Within r2SCAN, tetragonal CaY4Pd5 intermetallic [P4/mmm, no. 123] is found to have a 4d orbital population per Y atom (occupied states) of 2.0, a band center ε_4d − EF of occupied Y states of -2.48 eV, a 4d orbital population per Pd atom (occupied states) of 9.3 and a band center ε_4d − EF of occupied Pd states of -3.34 eV. K2NpGeTe4 [P2/m] was studied in r²SCAN+rVV10, where its 3p orbital population per K atom (occupied states) equals 6.0, its centre of gravity of the occupied K 3p states with respect to the top of the valence band equals -13.94 eV, its 6d orbital population per Np atom (occupied states) equals 2.3, its 5f orbital population per Np atom (occupied states) equals 4.0, its centre of gravity of the occupied Np 5f states with respect to the top of the valence band equals -1.09 eV and its 4s orbital population per Ge atom (occupied states) equals 1.9. Within r²SCAN+rVV10, monoclinic C14H14CoN8O2 [P2_1/c, no. 14] is found to have a 2p orbital population per N atom (occupied states) of 3.2, a centre of gravity of the occupied N 2p states with respect to the top of the valence band of -5.38 eV, a 1s orbital population per H atom (occupied states) of 0.6 and a centre of gravity of the occupied H 1s states with respect to the top of the valence band of -6.31 eV. trigonal potassium silver tin chloride K3Ag2SnCl9 [P-3m1, no. 164] was studied in r²SCAN+rVV10, where its 3p orbital population per K atom (occupied states) equals 6.0, its band center ε_3p − EF of occupied K states equals -13.50 eV, its 4d orbital population per Ag atom (occupied states) equals 9.8, its band center ε_4d − EF of occupied Ag states equals -2.72 eV, its 5s orbital population per Sn atom (occupied states) equals 1.1 and its band center ε_5s − EF of occupied Sn states equals -9.43 eV. tetragonal RhPd2Ga3 intermetallic [P4/mmm, no. 123] was studied in r2SCAN, where its 4p orbital population per Ga atom (occupied states) equals 2.1 and its band center ε_4p − EF of occupied Ga states equals -4.56 eV. Within r2SCAN, rhombohedral Ni2Pd2Zn3 intermetallic [R-3m, no. 166] is found to have a 3d orbital population per Ni atom (occupied states) of 9.0, a band center ε_3d − EF of occupied Ni states of -1.32 eV, a 4d orbital population per Pd atom (occupied states) of 9.6, a band center ε_4d − EF of occupied Pd states of -3.29 eV, a 3d orbital population per Zn atom (occupied states) of 10 and a band center ε_3d − EF of occupied Zn states of -7.35 eV. hexagonal Zr4InC2As [P-6m2, no. 187] was studied in r2SCAN, where its 4d orbital population per Zr atom (occupied states) equals 2.9, its 5s orbital population per In atom (occupied states) equals 1.2, its band center ε_5s − EF of occupied In states equals -5.11 eV, its 5p orbital population per In atom (occupied states) equals 2.2, its band center ε_5p − EF of occupied In states equals -2.03 eV and its 2p orbital population per C atom (occupied states) equals 3.3. Within r²SCAN+U, orthorhombic sodium cadmium chromium fluoride NaCd2CrF8 [Cmmm, no. 65] is found to have a 4d orbital population per Cd atom (occupied states) of 9.9, a centre of gravity of the occupied Cd 4d states with respect to the top of the valence band of -6.01 eV, a 3d orbital population per Cr atom (occupied states) of 3.8, a centre of gravity of the occupied Cr 3d states with respect to the top of the valence band of -1.86 eV, a 2p orbital population per F atom (occupied states) of 5.7 and a centre of gravity of the occupied F 2p states with respect to the top of the valence band of -3.18 eV. hexagonal V4AuC2As [P-6m2, no. 187] was studied in r2SCAN, where its 4s orbital population per As atom (occupied states) equals 1.6, its band center ε_4s − EF of occupied As states equals -12.13 eV, its 4p orbital population per As atom (occupied states) equals 3.6 and its band center ε_4p − EF of occupied As states equals -4.46 eV. rhombohedral BaAgAuIn intermetallic [R3m, no. 160] was studied in r2SCAN, where its 5p orbital population per Ba atom (occupied states) equals 6.0, its band center ε_5p − EF of occupied Ba states equals -14.14 eV, its 4d orbital population per Ag atom (occupied states) equals 9.8, its band center ε_4d − EF of occupied Ag states equals -5.08 eV, its 5d orbital population per Au atom (occupied states) equals 9.7 and its band center ε_5d − EF of occupied Au states equals -4.62 eV. triclinic Gd2Cu(SO4)2(TeO3)2 [P-1, no. 2] was studied in r²SCAN+U, where its 5s orbital population per Te atom (occupied states) equals 1.4, its centre of gravity of the occupied Te 5s states with respect to the top of the valence band equals -7.93 eV, its 5p orbital population per Te atom (occupied states) equals 1.9, its centre of gravity of the occupied Te 5p states with respect to the top of the valence band equals -4.04 eV, its 3p orbital population per S atom (occupied states) equals 1.2 and its centre of gravity of the occupied S 3p states with respect to the top of the valence band equals -6.59 eV. PuRuSb [P-62m] was studied in r2SCAN, where its 6d orbital population per Pu atom (occupied states) equals 2.5, its 5f orbital population per Pu atom (occupied states) equals 5.3, its band center ε_5f − EF of occupied Pu states equals -1.28 eV, its 4d orbital population per Ru atom (occupied states) equals 7.4, its band center ε_4d − EF of occupied Ru states equals -2.17 eV and its 5s orbital population per Sb atom (occupied states) equals 1.3. Within r2SCAN, tetragonal ScTa2Fe3 intermetallic [P4/mmm, no. 123] is found to have a 3d orbital population per Sc atom (occupied states) of 1.9, a band center ε_3d − EF of occupied Sc states of -1.81 eV, a 5d orbital population per Ta atom (occupied states) of 4.1, a band center ε_5d − EF of occupied Ta states of -2.84 eV, a 3d orbital population per Fe atom (occupied states) of 6.9 and a band center ε_3d − EF of occupied Fe states of -1.92 eV. Within r2SCAN, hexagonal yttrium nickel germanide Y6NiGe2 [P-62m, no. 189] is found to have a 4d orbital population per Y atom (occupied states) of 2.0, a band center ε_4d − EF of occupied Y states of -1.46 eV, a 3d orbital population per Ni atom (occupied states) of 8.8, a band center ε_3d − EF of occupied Ni states of -1.82 eV, a 4s orbital population per Ge atom (occupied states) of 1.4 and a band center ε_4s − EF of occupied Ge states of -8.15 eV. monoclinic rubidium rhenium nitride Rb5Re2N6 [C2/c, no. 15] was studied in r2SCAN, where its 4p orbital population per Rb atom (occupied states) equals 6.0, its centre of gravity of the occupied Rb 4p states with respect to the top of the valence band equals -11.17 eV, its 5d orbital population per Re atom (occupied states) equals 4.5, its centre of gravity of the occupied Re 5d states with respect to the top of the valence band equals -4.10 eV, its 2p orbital population per N atom (occupied states) equals 4.2 and its centre of gravity of the occupied N 2p states with respect to the top of the valence band equals -2.38 eV. Within r²SCAN+rVV10, tetragonal YAuBi2 intermetallic [I4/mmm, no. 139] is found to have a 4d orbital population per Y atom (occupied states) of 2.1, a band center ε_4d − EF of occupied Y states of -2.70 eV, a 5d orbital population per Au atom (occupied states) of 9.7, a band center ε_5d − EF of occupied Au states of -4.86 eV, a 6s orbital population per Bi atom (occupied states) of 1.8 and a band center ε_6s − EF of occupied Bi states of -11.11 eV.